[r2SCAN+rVV10] (2×1)-reconstructed Si(100) surface with each dimer atom capped by a single F, etch step (*Si)2(*SiF)SnF + HF(g) → (*Si)2SnF2 + *SiHF (HF breaking the Sn-Si dimer bond; Sn in place of the reacting Si atom), supercell cross-section 1.18 nm²: Sn-F distance at the transition state (a bond that the reaction forms) = 2.19 Å, Si-H distance at the transition state (a bond that the reaction forms) = 2.04 Å, fluorine–hydrogen separation in the transition state for the bond that breaks = 1.06 Å, tin–silicon separation in the transition state for the bond that breaks = 3.23 Å, lower bound on the magnitude of the TS imaginary frequency = 287 1/cm